Simulation summary

Calculations on diffusion of interstitial gallium in ZrSiO₄ (space group I4₁/amd, #141) (path: the lowest for long-range travel along one line, charge +3) with r2SCAN (remark: not checked against measurements) yield a lowest principal component of the activation elastic dipole tensor, transition state minus the orientation average of the ground state (positive if the crystal expands) of 0.4 eV, an intermediate principal value of the saddle-point elastic dipole tensor relative to the orientation-averaged ground state (positive = expansive) of 2.7 eV and a highest principal value of the activation elastic dipole tensor (saddle point minus orientation-averaged ground state, positive for expansion) of 3.3 eV.
Calculations on diffusion of interstitial zinc in theta-Al₂O₃ (path: the lowest for long-range travel along one line, charge 0) with HSE06 (remark: a rival form or path lies close; not checked against measurements) yield a lowest principal component of the activation elastic dipole tensor, transition state minus the orientation average of the ground state (positive if the crystal expands) of 0.9 eV, an intermediate principal value of the saddle-point elastic dipole tensor relative to the orientation-averaged ground state (positive = expansive) of 2.9 eV and a highest principal value of the activation elastic dipole tensor (saddle point minus orientation-averaged ground state, positive for expansion) of 12.7 eV.
With HSE06, we obtain for diffusion of interstitial lanthanum in alpha-quartz GeO₂ (path: the lowest for long-range travel along one line, charge +3) (remark: a rival form or path lies close; depends on the cell's size; not checked against measurements) a lowest principal component of the activation elastic dipole tensor, transition state minus the orientation average of the ground state (positive if the crystal expands) of -8.0 eV, an intermediate principal value of the saddle-point elastic dipole tensor relative to the orientation-averaged ground state (positive = expansive) of -1.5 eV and a highest principal value of the activation elastic dipole tensor (saddle point minus orientation-averaged ground state, positive for expansion) of 7.3 eV.
Calculations on Si migration by the vacancy mechanism in cubic BAs (space group F-43m) (path: the lowest for long-range travel, on B's site, paired with a vacancy of B, charge -2) with PBEsol (remark: not checked against measurements) yield a lowest principal component of the activation elastic dipole tensor, transition state minus the orientation average of the ground state (positive if the crystal expands) of -4.0 eV, an intermediate principal value of the saddle-point elastic dipole tensor relative to the orientation-averaged ground state (positive = expansive) of 1.0 eV and a highest principal value of the activation elastic dipole tensor (saddle point minus orientation-averaged ground state, positive for expansion) of 8.7 eV.
Calculations on diffusion of interstitial germanium in HfSiO₄ (space group I4₁/amd, #141) (path: the lowest for long-range travel along one line, charge +4) with HSE06 (remark: depends on the cell's size; a rival form or path lies close; not checked against measurements) yield a lowest principal component of the activation elastic dipole tensor, transition state minus the orientation average of the ground state (positive if the crystal expands) of -7.0 eV, an intermediate principal value of the saddle-point elastic dipole tensor relative to the orientation-averaged ground state (positive = expansive) of -4.6 eV and a highest principal value of the activation elastic dipole tensor (saddle point minus orientation-averaged ground state, positive for expansion) of 7.1 eV.
Calculations on diffusion of interstitial tantalum in cubic CaF₂ (path: the lowest for long-range travel, charge +2) with HSE06 (remark: the supercell may bias an open shell's anisotropy; not checked against measurements) yield a lowest principal component of the activation elastic dipole tensor, transition state minus the orientation average of the ground state (positive if the crystal expands) of 2.0 eV, an intermediate principal value of the saddle-point elastic dipole tensor relative to the orientation-averaged ground state (positive = expansive) of 8.7 eV and a highest principal value of the activation elastic dipole tensor (saddle point minus orientation-averaged ground state, positive for expansion) of 12.5 eV.